Calculated properties

compound, symmetry, system, method, result
In₈P₃AsSb₄, #6, "V_In (q = 0) (site 3 of 8), pure-element reservoirs, 32-atom supercell", GGA-PBEsol, defect formation energy 2.5 eV
ordered PtS₁.₅Se₀.₅, -, "V_S (q = 0) (site 1 of 3) in a sheet, 36-site supercell", HSEsol, calculated widest gap near the Fermi level 1.169 eV; calculated gap between filled and empty levels 1.169 eV